[RPA@r2SCAN] CaRh3Si2 in P6/mmm: heat of formation = -0.8 eV/atom
[HSE06 hybrid DFT] Cu6Si2O7 in C2/m (remark: doubtful: it includes the strain energy of another functional's geometry): heat of formation = -1.3 eV/atom